We ran SCAN on L12 Fe3Ni and found that its DOS within ~0.4 eV of EF is 0.928 states/eV per atom, its electron spin polarization in an energy window around EF is -71.76 % and its maximum atom-resolved spin moment is 2.846 μ_B.